According to r²SCAN, BaNi2Zn3 intermetallic in Cmcm, no. 63 (+2.25% shear strain between [001] and [010]) has an electronic DOS in a window of about ±0.4 eV centered on the Fermi energy of 0.549 states/eV per atom, an E(ε) − E(0) of 1.305 meV/atom and a tangential stress of 1.045 GPa.

At the HSE level, NpSn3 intermetallic in Pm-3m, no. 221 shows an electronic DOS in a window of about ±0.4 eV centered on the Fermi energy of 0.505 states/eV per atom and a largest single-site spin moment (m_max) of 3.910 Bohr magnetons. Experiment gives it an ordered moment of 0.3 μB (AuCu3 type, for Np, Mössbauer resonance).

According to rSCAN, HfMn3Ga8 intermetallic in P3m1, no. 156 has an electronic DOS in a window of about ±0.4 eV centered on the Fermi energy of 0.395 states/eV per atom, a spin polarisation near the Fermi level of -10.48 % and a largest single-site spin moment (m_max) of 3.958 Bohr magnetons.

At the GGA-PBEsol level, LuFeNO in P4/mmm (spins up-down-up-down) shows an electronic DOS in a window of about ±0.4 eV centered on the Fermi energy of 0.681 states/eV per atom, a largest single-site spin moment (m_max) of 3.158 Bohr magnetons and a ΔE vs. the FM-start solution of 93.97 meV per Fe atom.

According to r²SCAN, Ni9InSn2 intermetallic in P4/mmm, no. 123 has an electronic DOS in a window of about ±0.4 eV centered on the Fermi energy of 0.747 states/eV per atom, a spin polarisation near the Fermi level of -29.13 % and a largest single-site spin moment (m_max) of 0.323 Bohr magnetons.

According to GGA-PBEsol, tantalum niobium carbide (TaNb5C6) in R32, no. 155 (-1.5% biaxial strain in the (0001) plane, other dimensions held) has an electronic DOS in a window of about ±0.4 eV centered on the Fermi energy of 0.410 states/eV per atom, an E(ε) − E(0) of 11.72 meV/atom and a direction-averaged in-plane stress σ_ip (positive for tension) of -9.877 GPa.

At the r2SCAN-L level, In5GaTe8 in I-4 shows an electronic DOS in a window of about ±0.4 eV centered on the Fermi energy of 0.306 states/eV per atom.

At the r²SCAN level, Hf6NO in R-3 shows an electronic DOS in a window of about ±0.4 eV centered on the Fermi energy of 0.476 states/eV per atom.

According to r²SCAN, rutile vanadium(IV) oxide in P42/mnm, no. 136 (spins parallel) has an electronic DOS in a window of about ±0.4 eV centered on the Fermi energy of 0.466 states/eV per atom, a spin polarisation near the Fermi level of 99.66 % and a largest single-site spin moment (m_max) of 1.098 Bohr magnetons.

At the r²SCAN level, Ir2NiCuAl2 intermetallic in P4mm, no. 99 shows an electronic DOS in a window of about ±0.4 eV centered on the Fermi energy of 0.489 states/eV per atom.

According to MS0, Sc5MnPd4 in P4/mmm (spins alternating (100) planes) has an electronic DOS in a window of about ±0.4 eV centered on the Fermi energy of 0.751 states/eV per atom.

At the HSE level, YFeCd5 intermetallic in P4/mmm, no. 123 (+1.6% biaxial strain in the (110) plane) (remark: not the ground state) shows an electronic DOS in a window of about ±0.4 eV centered on the Fermi energy of 0.471 states/eV per atom and a largest single-site spin moment (m_max) of 3.123 Bohr magnetons.

At the LAK level, ordered Hf0.625Zr0.375N in P2/m, no. 10 shows an electronic DOS in a window of about ±0.4 eV centered on the Fermi energy of 0.280 states/eV per atom.

According to GGA-PBEsol, pyrite-type palladium diselenide (at 4 GPa) has an electronic DOS in a window of about ±0.4 eV centered on the Fermi energy of 0.549 states/eV per atom.

At the N12 level, Nb2WReSe8 in Pmm2 shows an electronic DOS in a window of about ±0.4 eV centered on the Fermi energy of 0.504 states/eV per atom and a largest single-site spin moment (m_max) of 0.000 Bohr magnetons.

According to r2SCAN+SOC, Pd6AuCu2Sn3 intermetallic in Pmmm, no. 47 (-2.25% biaxial strain in the (010) plane) has an electronic DOS in a window of about ±0.4 eV centered on the Fermi energy of 0.434 states/eV per atom.

According to r²SCAN, PtNi3 intermetallic in I4/mmm, no. 139 (no spin) has an electronic DOS in a window of about ±0.4 eV centered on the Fermi energy of 1.953 states/eV per atom and a relative energy E_rel (FM-initialized state taken as zero) of 119.8 meV per Ni atom.

According to r²SCAN, Cu4Sn2Te5S in Cm has an electronic DOS in a window of about ±0.4 eV centered on the Fermi energy of 0.562 states/eV per atom.

At the GGA-PBEsol level, PdAu2 in Fmmm shows an electronic DOS in a window of about ±0.4 eV centered on the Fermi energy of 0.455 states/eV per atom.

At the HSE level, CaY2Au2AgIn3 in Ima2, no. 46 shows an electronic DOS in a window of about ±0.4 eV centered on the Fermi energy of 0.383 states/eV per atom.

At the LDA level, Cu5Co7 intermetallic in P3m1, no. 156 (on the lattice of Rh5Co7) shows an electronic DOS in a window of about ±0.4 eV centered on the Fermi energy of 1.011 states/eV per atom, a spin polarisation near the Fermi level of -58.22 % and a largest single-site spin moment (m_max) of 1.623 Bohr magnetons.

At the r²SCAN level, VO in R-3m (started as C2/m) shows an electronic DOS in a window of about ±0.4 eV centered on the Fermi energy of 0.646 states/eV per atom and a total-energy difference E − E_R-3m of 0.42 meV/atom.

According to LDA, hafnium zirconium vanadium telluride (HfZr2VTe8) in P2/m, no. 10 has an electronic DOS in a window of about ±0.4 eV centered on the Fermi energy of 0.472 states/eV per atom, a spin polarisation near the Fermi level of 42.85 % and a largest single-site spin moment (m_max) of 1.730 Bohr magnetons.

At the BEEF-vdW level, FeCoAl2 intermetallic in P4/mmm, no. 123 (P4/mmm order with 33% unlike pairs) shows an electronic DOS in a window of about ±0.4 eV centered on the Fermi energy of 0.763 states/eV per atom, a spin polarisation near the Fermi level of -42.05 % and a largest single-site spin moment (m_max) of 0.562 Bohr magnetons.

At the r²SCAN level, Nb4MoSi3C8 in P3m1 (+0.8% biaxial strain in the (0001) plane) (remark: doubtful: the average over energy may be far from the value at the Fermi level itself, and can even change the other way) shows an electronic DOS in a window of about ±0.4 eV centered on the Fermi energy of 0.437 states/eV per atom.

At the r2SCAN+SOC level, ZrTiN2 in C2 (-4.5% biaxial strain in the (010) plane) shows an electronic DOS in a window of about ±0.4 eV centered on the Fermi energy of 0.358 states/eV per atom.

According to LDA, Fe2Ni9Sn intermetallic in P4/mmm, no. 123 has an electronic DOS in a window of about ±0.4 eV centered on the Fermi energy of 0.865 states/eV per atom, a spin polarisation near the Fermi level of -39.10 % and a largest single-site spin moment (m_max) of 2.835 Bohr magnetons.

At the r²SCAN level, VCrMo2C2N2 in P-3m1, no. 164 (on the lattice of TiCrMo2C2N2) shows an electronic DOS in a window of about ±0.4 eV centered on the Fermi energy of 0.410 states/eV per atom.

At the optB88-vdW level, IrNi6AgAl8 intermetallic in Cmmm, no. 65 shows an electronic DOS in a window of about ±0.4 eV centered on the Fermi energy of 0.387 states/eV per atom.

At the HISS+SOC level, Nb16CuPt intermetallic in Cmmm, no. 65 (+0.8% biaxial strain in the (010) plane) shows an electronic DOS in a window of about ±0.4 eV centered on the Fermi energy of 0.784 states/eV per atom.

At the GGA-PBEsol level, Nb10Mo intermetallic in C2/m, no. 12 (at 4 GPa) shows an electronic DOS in a window of about ±0.4 eV centered on the Fermi energy of 1.245 states/eV per atom.

At the TM level, TaNb2MoS8 in Pmm2 (-0.5% uniaxial strain along [100]) shows an electronic DOS in a window of about ±0.4 eV centered on the Fermi energy of 0.563 states/eV per atom.